## Ti3Zn in Pm-3m
DFT (r2SCAN) results
magnetic moment: 0.00 μ_B/atom

## Na3BrCl2 in P-3m1
DFT (r2SCAN) results
magnetic moment: 0.00 μ_B/atom